DFT results

ordered In0.5Ga0.5P (Cmmm, no. 65); DFT (PBEsol); isotropic shear modulus μ (Hill approximation) 29.77 GPa; VRH-averaged elastic modulus E 78.00 GPa; Poisson's ratio from the Hill-averaged bulk and shear moduli 0.310; Vickers hardness (empirical model) 4.495 GPa; speed of sound (longitudinal, polycrystalline) 5.018 km/s; polycrystalline transverse sound velocity 2.633 km/s